Computed values

With DFT-r2SCAN, we obtain for oxygen vacancy defect in an amorphous SiO₂ capacitor with top and bottom TaN(001) electrodes and 4.0 more oxygen atoms per nm² (in a-SiO₂, 7.6 Å from the outermost atomic plane of the electrode at interface 1, coordinated by 2 Si, 8.0×10¹³ cm⁻²) (remark: one site in one model; in the electrode's N vacancy, the O ends in a void beside the site; not checked against measurements) an O scavenging energy with the electrode interior taking up this site's O interstitially (negative = energy gain) of 4.68 eV and an oxygen scavenging energy of this site, with the O filling an existing N vacancy of the electrode (negative = favorable) of 4.57 eV.